| crystal | symmetry | functional | shortest Ru–Pt distance [Å] | shortest Pt–Pt bond length [Å] |
|---|---|---|---|---|
| RuPt5 | P4/mmm | r2SCAN | 2.69 | 2.75 |